With HSE06-D3//r²SCAN+rVV10, we obtain for 3-hexyne adsorbed on amorphous Si2N2O with 1.7 NH2, 3.4 OH and 3.4 NH per nm² (adsorbed without dissociation, 0.85/nm²) (remark: not checked against measurements; one small patch, and a learned potential made the glass; the surface is metastable, as it has a lower form) an adsorption energy, defined as E(adsorbate/surface) − E(surface) − E(free adsorbate) of -0.79 eV. With rev-vdW-DF2//r²SCAN+rVV10, we obtain for GaMe3 adsorbed on amorphous HfO2 with 6.7 OH per nm² (coverage 0.84 per nm², intact) (remark: not checked against measurements; one small patch, and a learned potential made the glass) an adsorption energy, defined as E(adsorbate/surface) − E(surface) − E(free adsorbate) of -0.88 eV. Calculations on AlHMe2 adsorbed on Si(100)-(2×1), with one Cl on each dimer atom (adsorbed without dissociation, 0.85/nm²) with rev-vdW-DF2//r²SCAN+rVV10 (remark: not checked against measurements; counts from the monomer, though the vapour can be largely dimers; at best metastable, as a reacted form is lower in r2SCAN+rVV10) yield an adsorption energy, defined as E(adsorbate/surface) − E(surface) − E(free adsorbate) of -0.36 eV. Calculations on thiophene adsorbed on bare α-Al2O3(0001) (adsorbed without dissociation, 0.73/nm²) with rev-vdW-DF2//r²SCAN+rVV10 (remark: not checked against measurements) yield an adsorption energy, defined as E(adsorbate/surface) − E(surface) − E(free adsorbate) of -0.94 eV. With rev-vdW-DF2, we obtain for SiCl$_4$/CoSi(100) with mixed Co/Si termination (remark: this method missed its lab check) an energy of adsorption (negative = exothermic) of -0.63 eV and a ΔE$_f$ (vs. HCl(g), SiH$_4$(g), H$_2$(g)) of -3.79 eV. With ωB97M-V//r²SCAN+rVV10, we obtain for SiMe3Cl adsorbed on bare monoclinic WO3(001) (coverage 0.92 per nm², intact) (remark: not checked against measurements) an adsorption energy, defined as E(adsorbate/surface) − E(surface) − E(free adsorbate) of -0.82 eV. With rev-vdW-DF2//r²SCAN+rVV10, we obtain for HCOOH adsorbed on amorphous SiO2 with 4.1 F per nm² (coverage 0.69 per nm², intact) (remark: not checked against measurements; one small patch, and a learned potential made the glass; the surface is metastable, as it has a lower form) an adsorption energy, defined as E(adsorbate/surface) − E(surface) − E(free adsorbate) of -0.35 eV. With r²SCAN+rVV10//rev-vdW-DF2, we obtain for HF adsorbate on the silicon-terminated (111) face of TiSi$_2$ in the C54 structure (remark: the same calculation in rev-vdW-DF2 missed its lab check) an energy of adsorption (negative = exothermic) of -0.23 eV.